{"compound": "Mn₂Sb₃O₅I₃", "space_group": "P1̄, no. 2", "method": "r2SCAN+U+rVV10", "largest sphere-integrated spin magnetisation [μ_B]": 4.20}
{"compound": "Ni2SnS3", "space_group": "P-3m1", "method": "r2SCAN meta-GGA", "largest sphere-integrated spin magnetisation [μ_B]": 1.26}
{"compound": "EuZn2Ge2", "space_group": "P4/nmm", "method": "r2SCAN meta-GGA", "largest sphere-integrated spin magnetisation [μ_B]": 6.84}
{"compound": "AmGdRa₂O₆", "space_group": "Fm3̄m, no. 225", "method": "r2SCAN meta-GGA", "largest sphere-integrated spin magnetisation [μ_B]": 6.83}